Simulation summary

orthorhombic LaRuRhB<sub>2</sub> (space group #22)
functional: r2SCAN
unscreened plasma energy of free electrons: 3.16 eV
least unscreened plasma energy over polarisations: 2.71 eV
lowest plasmon: 13.72 eV
sunlight absorbed by an opaque piece: 52 %
daylight through a 10 nm film: 22 %
width of hyperbolic range: 0.00 eV